DFT results

With r²SCAN+U, we obtain for SrNi2V2O8 (I41cd) a magnetic moment of 0.00 μB/atom.

Calculations on Y3Ru2Zn4 (C2/m) with r2SCAN meta-GGA yield a color coordinate L* of 80, a CIE a* of 0.00, a b* coordinate in CIELAB colour space of 1 and a C*ab of 1.

Calculations on C14H11IN2S (P-1, #2) with r²SCAN+rVV10 yield an abs(CQ) for I of 1845 MHz and a highest pure quadrupole resonance frequency of iodine of 553 MHz.

Calculations on BaSr2Zn2Si2 (R-3m) with r²SCAN+rVV10 yield a R at λ = 450 nm of 42 %, a R at λ = 550 nm of 46 %, a R at λ = 633 nm of 41 % and a R at λ = 650 nm of 41 %.